Calculated properties

We ran DFT (PBEsol) on orthorhombic magnesium orthogermanate in Fddd, no. 70 and found that its compression modulus is 116 GPa. Experiment gives Mg2GeO4 (olivine, Pnma) a bulk modulus of 122.6 GPa (298 K).
We ran DFT (PBEsol) on trigonal Ti10Sn7 in P-31m, no. 162 and found that its compression modulus is 116 GPa.
We ran DFT (PBEsol) on BaCu2Si in Pmmn and found that its compression modulus is 62 GPa.
When orthorhombic Ir4MgCd2Si in Amm2, no. 38 is calculated with MACE-MPA-0 (machine-learned potential) (remark: doubtful: it relaxed to a cell whose proportions differ from the given one's by over 8%), the compression modulus is 168 GPa.
We ran rVV10 on Hf3S2SeTe3 in R3 and found that its compression modulus is 32 GPa.
When In7GaSe8 in Cm is calculated with rVV10, the compression modulus is 28 GPa.
We ran SevenNet-0 (machine-learned potential) on tetragonal YMnNiGe2 in I-4m2, no. 119 and found that its compression modulus is 110 GPa.
We ran DFT (PBEsol) on tetragonal ScAu4 in I4/m, no. 87 and found that its compression modulus is 157 GPa.
When Li6S2Se in I4/mmm is calculated with PET-OMat-S (machine-learned potential), the compression modulus is 38 GPa.
When triclinic Cd5HgS2Se4 in P1, no. 1 is calculated with Stillinger-Weber (force field), the compression modulus is 56 GPa.
When monoclinic V3WRh8 in C2/m, no. 12 is calculated with PET-MAD-S 1.6 (machine-learned potential), the compression modulus is 223 GPa.
We ran PET-OMAD-S (machine-learned potential) on monoclinic ScInAl4N6 in Cm, no. 8 and found that its compression modulus is 173 GPa.